NiIn (P6/mmm), fixed CuIn cell | HSE | computed band gap: 0.0 eV